HSE06 (relaxed in HSE06) gives O_i in a-InGaZnO4 (quench rate 270 K/ps) (at a site where it rests at charge 0 as a peroxide ion, with O bonded to Zn at 2.02 Å, Ga at 2.06 Å, and O bonded to Ga at 1.98 Å, Zn at 2.03 Å) (remark: a learned potential made the glass; not checked against measurements, and a related check on crystals missed; the RPA puts such levels lower in energy; one site in one model; includes a lasting rearrangement of the glass) a trap depth E_c − E_t (0/2-) of 1.25 eV.